Calculated properties

- orthorhombic NaTlNi2O3 (P2_12_12_1): PBE+U lattice constant a 6.371 Å, lattice constant b 6.379 Å, lattice constant c 9.369 Å
- tetragonal In2AlP3 (I-4m2): MACE-MPA-0 (machine-learned potential) volume 24.5 Å³ per atom
- V4Hf2C5 (R-3m), on the lattice of Al4Hf2C5: PBEsol mean distance to the nearest neighbour 2.068 Å, mean distance from the V site to its 4 nearest neighbours 2.007 Å
- hexagonal ordered Cd0.5Zn0.5S (P6_3mc): WC volume 21.8 Å³ per atom
- BaCr2Sb2O7 (C2): PBE+U largest spin moment on one atom 2.850 μB
- hexagonal Zn4InCrO7 (P6_3/mmc): PBE+U largest spin moment on one atom 3.020 μB
- CsGeI2Br (Pmmm): PW91 volume 40.5 Å³ per atom
- A15 Nb3Si (Pm-3n), cell parameters taken from Nb3Ge: r²SCAN+rVV10 density of states within about 0.2 eV of the Fermi level 1.270 states/eV per atom
- 1T-TiSe2: LDA lowest optical phonon at the zone centre (negative if imaginary) 143.4 cm⁻¹
- orthorhombic SrPbZr2O6 (Pmm2), biaxially strained by +0.8% in the (010) plane: MACE-MPA-0 (machine-learned potential) energy relative to the unstrained cell 1.368 meV/atom, mean in-plane stress, positive in tension 1.762 GPa
- α-SnO (P4/nmm), -2.25% biaxial (001) strain at constant perpendicular cell length: PBE+D3(BJ) lowest optical phonon at the zone centre (negative if imaginary) 116.1 cm⁻¹
- cubic double perovskite Sr2CrReO6, +2.4% biaxial (110) strain at constant perpendicular cell length: PBEsol (remark: doubtful) mean distance to the nearest neighbour 2.107 Å, shortest distance from Cr to its first shell of neighbours 1.939 Å, longest distance from Cr to its first shell of neighbours 1.969 Å
- hexagonal NbMo3N4 (P-6m2): PBEsol elastic constant C33 782.2 GPa, elastic constant C44 252.1 GPa
- tetragonal SmFe2Pb2 (I4/mmm): PBEsol lattice constant a 4.109 Å, lattice constant c 12.83 Å, density 10.37 g/cm³, mean distance to the nearest neighbour 2.770 Å
- KLaZrBiO6 (F-43m): PBEsol (remark: doubtful) volume 15.0 Å³ per atom
- MnTe (P63/mmc): PBEsol (remark: doubtful) density of states within about 0.2 eV of the Fermi level 0.347 states/eV per atom